According to r²SCAN, the Sn2NiLa6 (111) surface (Fm-3m, #225) (17.6 Å film) has a workfunction of 2.70 eV.
At the HSE level, a neutral vacancy on the zinc sublattice (V_Zn) (site 1 of 2) in Zn2HgMgTe4 (P3m1, #156) (32-atom cell) shows a calculated maximum bandgap in the neighbourhood of the Fermi energy of 1.383 eV and a calculated ε(lowest unoccupied) − ε(highest occupied) of 0.000 eV.
According to GGA-PBEsol, an oxygen substitutional on chlorine (O_Cl) (next to 1 Mn) in MnRb2Cl4 (I4/mmm, #139) (1 in 16) has an energy of substitution of 0.86 eV.
At the HSE level, Si substituting for N in pyrite-type GeN2 (Pa-3) (1 in 16) (remark: doubtful: it includes the strain energy of another functional's geometry) shows an energy of substitution of 4.85 eV.